DFT results

With PBE+D3(BJ), we obtain for a nanosheet of NbOI2 (C2, #5) (1 monolayer) a cleaving energy of 0.3 J m-2.

Calculations on a nanosheet of BN (P-6m2, #187) (N = 3 layers) with DFT (LDA) yield an electron effective mass of 0.51 m₀.